Computed values

* O-site F dopant in a-InGaZnO4, at an O site originally bonded to Ga at 1.85 Å, Zn at 2.05 Å, In at 2.16 Å, In at 2.55 Å: DD-PBE0 (remark: a learned potential made the glass; not checked against measurements; one site in one model) Fermi level, counted upwards from the conduction band minimum, at which the ion takes two electrons and parts into a neutral O vacancy and a distant ion (charge +1) 0.23 eV
* Cl on O's site in amorphous In-Ga-Zn oxide (In:Ga:Zn = 1:3:2), at an O site originally bonded to Ga at 1.79 Å, Zn at 1.94 Å, Zn at 2.10 Å, In at 2.41 Å: HSE06 hybrid DFT (remark: a learned potential made the glass; not checked against measurements; one site in one model; includes a lasting rearrangement of the glass) Fermi level, counted upwards from the conduction band minimum, at which the ion takes two electrons and parts into a neutral O vacancy and a distant ion (charge +1) -0.35 eV
* F occupying the oxygen site in amorphous 2:3:1 In-Ga-Zn oxide, at an O site originally bonded to Ga at 1.94 Å, Ga at 2.06 Å, In at 2.23 Å, In at 2.37 Å: HISS (remark: a learned potential made the glass; not checked against measurements; one site in one model) Fermi level, counted upwards from the conduction band minimum, at which the ion takes two electrons and parts into a neutral O vacancy and a distant ion (charge +1) 0.62 eV
* F occupying the oxygen site in amorphous 10:1:1 In-Ga-Zn oxide, at an O site originally bonded to In at 2.11 Å, In at 2.18 Å, In at 2.20 Å, In at 2.44 Å: r2SCAN meta-GGA (remark: a learned potential made the glass; not checked against measurements; one site in one model) Fermi level, counted upwards from the conduction band minimum, at which the ion takes two electrons and parts into a neutral O vacancy and a distant ion (charge +1) 1.17 eV
* substitutional Cl on the O site in amorphous In-Zn-O (In:Zn = 1:3), at an O site originally bonded to Zn at 1.97 Å, Zn at 1.99 Å, Zn at 2.06 Å, In at 2.22 Å: DD-PBE0 (remark: a learned potential made the glass; not checked against measurements; one site in one model) Fermi level, counted upwards from the conduction band minimum, at which the ion takes two electrons and parts into a neutral O vacancy and a distant ion (charge +1) 0.66 eV
* substitutional F on the O site in amorphous In-Ga-O (In:Ga = 3:1), at an O site originally bonded to Ga at 1.81 Å, Ga at 1.99 Å, In at 2.10 Å: r2SCAN meta-GGA (remark: a learned potential made the glass; not checked against measurements; one site in one model) Fermi level, counted upwards from the conduction band minimum, at which the ion takes two electrons and parts into a neutral O vacancy and a distant ion (charge +1) 0.96 eV